Computed values

Q: What does DFT-r2SCAN give for Ta2TiSc4N8 (space group No. 12)?
A: The D_calc is 6.81 g/cm³, the signed distance to the hull of all other phases (positive above) is 66 meV per atom, the atomization energy per atom is 6.79 eV/atom and the N(E_F) is 0.22 per eV per atom.

Task: estimate the DFT-HSE06 result for Al3LiNa3K3Ge2O12 (space group No. 1).
Answer: calculated energy gap 4.70 eV

Q: What does DFT-r2SCAN give for the Cu2SrSi(011) surface (space group No. 59)?
A: The vacuum work function is 2.65 eV.

Task: estimate the DFT-r2SCAN result for Mg2Ta2Mo3N8 (space group Cmcm).
Answer: D_calc 8.70 g/cm³, signed distance to the hull of all other phases (positive above) -15 meV per atom and atomization energy per atom 6.06 eV/atom

Q: What does DFT-r2SCAN give for the (001) surface of CaReO4 (space group I41/a)?
A: The E_vac − E_VBM is 4.43 eV.

Task: estimate the DFT-r2SCAN result for Li3Nb2WO6 (space group P-1).
Answer: cell volume per atom 9.4 Å³/atom

Task: estimate the DFT-r2SCAN result for Ba2SnB6O12 (space group R-3).
Answer: rigidity modulus 21 GPa and Young's modulus of elasticity 54 GPa

Q: What does DFT-r2SCAN give for Ti5N6 (space group No. 65)?
A: The heat of formation is -1.76 eV/atom.